We ran r2SCAN, of the electrons alone, at long wavelengths on YB3O6 in P-6m2 and found that its index of refraction is 1.493 and its birefringence is 0.019.

We ran r2SCAN, of the electrons alone, at long wavelengths on Cs2GeBrCl3 in Aem2 and found that its index of refraction is 1.929 and its birefringence is 0.281.

When ThPoO4 in P4/mmm is calculated with r2SCAN, of the electrons alone, at long wavelengths, the index of refraction is 2.456 and the birefringence is 0.047.

We ran r2SCAN, of the electrons alone, at long wavelengths on TlAlMo2O8 in P-3m1 and found that its index of refraction is 1.805 and its birefringence is 0.057.

We ran r2SCAN, of the electrons alone, at long wavelengths on Ba3Ti3O6(BO3)2 in P31m and found that its index of refraction is 2.077 and its birefringence is 0.055.

When KCN in Imm2 is calculated with r2SCAN, of the electrons alone, at long wavelengths, the index of refraction is 1.421 and the birefringence is 0.102. When KCN (Fm-3m) is measured, the refractive index is 1.41 (single crystal, at 589 nm, 298 K).

We ran r2SCAN, of the electrons alone, at long wavelengths on LiF in R3m and found that its index of refraction is 1.353 and its birefringence is 0.003. When LiF (cubic, Fm-3m) is measured, the refractive index is 1.3915 (at 589 nm, 298 K).

When Li2TaSbO6 in P2/c is calculated with r2SCAN, of the electrons alone, at long wavelengths, the index of refraction is 1.957 and the birefringence is 0.176.

We ran r2SCAN, of the electrons alone, at long wavelengths on CsTaO3 in R3m and found that its index of refraction is 2.110 and its birefringence is 0.134.

We ran r2SCAN, of the electrons alone, at long wavelengths on AgBi(IO3)4 in Cc and found that its index of refraction is 2.136 and its birefringence is 0.079.

We ran r2SCAN, of the electrons alone on Na2TlAs in Fm-3m and found that its index of refraction is 5.374 and its birefringence is 0.000.

We ran r2SCAN, of the electrons alone on NaZrNSe in Pmmn and found that its index of refraction is 2.533 and its birefringence is 0.505.